Sn3Ge3Si [Cm]
functional: r²SCAN
lattice parameter a: 14.11 angstrom
b-axis lattice constant: 4.260 angstrom
unit-cell parameter c: 12.82 angstrom

AuPd9Mg2 [P4/mmm], nickel-for-gold substitution (Ni(Au)), 1-in-4 replacement
functional: r²SCAN
lattice parameter a: 3.923 angstrom
unit-cell parameter c: 11.83 angstrom
average nearest-neighbor distance at the 12-coordinate dopant site: 2.745 angstrom
change in average atomic volume: -0.720 %

Ir6FeW [P4/mmm]
functional: PBEsol
lattice parameter a: 5.401 angstrom
unit-cell parameter c: 3.821 angstrom

Hf2ZrSe2Te4 [P3m1], Sb substituting for Se (next to 3 Zr), 1 in 8
functional: r2SCAN+D3(BJ)
lattice parameter a: 3.906 angstrom
unit-cell parameter c: 19.75 angstrom
average nearest-neighbor distance at the 3-coordinate dopant site: 2.869 angstrom
change in average atomic volume: -0.176 %

TaYbBa2O6 [I4/mmm]
functional: r²SCAN
lattice parameter a: 5.945 angstrom
unit-cell parameter c: 8.408 angstrom

K2CdSnS4 [C2]
functional: HSE06
lattice parameter a: 9.595 angstrom
b-axis lattice constant: 9.203 angstrom
unit-cell parameter c: 7.147 angstrom
β angle of the conventional unit cell: 131.9 degrees

SnSi3CGe3 [Amm2]
functional: PBEsol
lattice parameter a: 3.653 angstrom
b-axis lattice constant: 8.222 angstrom
unit-cell parameter c: 9.800 angstrom
crystal density: 4.883 g/cc
nearest-neighbor distance averaged over all atoms: 2.228 angstrom
shortest interatomic distance: 1.924 angstrom

h-GaTe
functional: r2SCAN+D3(BJ)
lattice parameter a: 4.069 angstrom
unit-cell parameter c: 17.00 angstrom
experiment: a = 4.06, c = 16.96 Å (GaS type)

MoHfN2 [P-6m2]
functional: r²SCAN
lattice parameter a: 2.947 angstrom
unit-cell parameter c: 5.799 angstrom
crystal density: 11.51 g/cc
nearest-neighbor distance averaged over all atoms: 2.202 angstrom
shortest interatomic distance: 2.167 angstrom

CuBSe2 [C2/m], Bi substituting for Se (4-fold site), 1 in 16
functional: r²SCAN
lattice parameter a: 10.24 angstrom
b-axis lattice constant: 7.292 angstrom
unit-cell parameter c: 4.031 angstrom
average nearest-neighbor distance at the 2-coordinate dopant site: 2.453 angstrom
change in average atomic volume: 0.725 %

AlRu4Sc2Mg [P4/mmm], tin-for-aluminum substitution (Sn(Al)), 1-in-4 replacement
functional: r²SCAN
lattice parameter a: 4.428 angstrom
unit-cell parameter c: 6.276 angstrom
average nearest-neighbor distance at the 8-coordinate dopant site: 2.733 angstrom
change in average atomic volume: 1.401 %

NiLaSb2 [P4/nmm], aluminum-for-nickel substitution (Al(Ni)), doped with 12.5% aluminum
functional: r²SCAN
lattice parameter a: 4.407 angstrom
unit-cell parameter c: 10.21 angstrom
average nearest-neighbor distance at the 4-coordinate dopant site: 2.701 angstrom
change in average atomic volume: 0.483 %

SnInSb [P3m1], lead-for-indium substitution (Pb(In)), 1-in-9 replacement
functional: r²SCAN
lattice parameter a: 4.326 angstrom
unit-cell parameter c: 5.524 angstrom
average nearest-neighbor distance at the 6-coordinate dopant site: 3.189 angstrom
change in average atomic volume: 0.590 %

Zn2PdY3 [P4/mmm]
functional: r²SCAN
lattice parameter a: 3.546 angstrom
unit-cell parameter c: 10.57 angstrom

TaFeB4 [P6/mmm]
functional: r²SCAN
lattice parameter a: 3.080 angstrom
unit-cell parameter c: 5.866 angstrom
crystal density: 9.645 g/cc
nearest-neighbor distance averaged over all atoms: 1.955 angstrom
shortest interatomic distance: 1.779 angstrom

FeAlSi [I4mm], Zn substituting for Al, 1 in 9
functional: PBEsol
lattice parameter a: 3.027 angstrom
unit-cell parameter c: 7.805 angstrom
average nearest-neighbor distance at the 10-coordinate dopant site: 2.549 angstrom
change in average atomic volume: -0.532 %

CuSe2Br [P21/c], tellurium-for-selenium substitution (Te(Se)) (site 1 of 2), 1-in-16 replacement
functional: r2SCAN+D3(BJ)
lattice parameter a: 7.883 angstrom
b-axis lattice constant: 4.828 angstrom
unit-cell parameter c: 11.88 angstrom
average nearest-neighbor distance at the 3-coordinate dopant site: 2.564 angstrom
change in average atomic volume: 0.868 %

AlAuPd2 [P4/mmm], cadmium-for-palladium substitution (Cd(Pd)), 1-in-16 replacement
functional: r²SCAN
lattice parameter a: 2.933 angstrom
unit-cell parameter c: 7.133 angstrom
average nearest-neighbor distance at the 13-coordinate dopant site: 2.893 angstrom
change in average atomic volume: 1.468 %

Cd3BeTe4 [P-43m]
functional: r²SCAN
lattice parameter a: 6.330 angstrom

Pd4Al [P213], Ni substituting for Pd (site 1 of 2), 3.12% Ni
functional: r²SCAN
lattice parameter a: 6.632 angstrom
average nearest-neighbor distance at the 12-coordinate dopant site: 2.638 angstrom
change in average atomic volume: -0.821 %

Al4NiPtRu2 [R-3m]
functional: r²SCAN
lattice parameter a: 4.192 angstrom
unit-cell parameter c: 20.57 angstrom

InAgPd2Sc4 [C2/m]
functional: PBEsol
lattice parameter a: 8.234 angstrom
b-axis lattice constant: 4.742 angstrom
unit-cell parameter c: 8.252 angstrom
crystal density: 6.737 g/cc
nearest-neighbor distance averaged over all atoms: 2.858 angstrom
mean Ag–neighbor distance (8 nearest neighbors): 2.870 angstrom

AlInSe3, freestanding sheet
functional: HSE06
lattice parameter a: 3.929 angstrom
thickness between the outermost atoms: 6.411 angstrom

CaSrO4 [C2/m]
functional: HSE06
lattice parameter a: 5.977 angstrom
b-axis lattice constant: 4.771 angstrom
unit-cell parameter c: 5.871 angstrom
crystal density: 3.808 g/cc
nearest-neighbor distance averaged over all atoms: 1.795 angstrom
β angle of the conventional unit cell: 93.01 degrees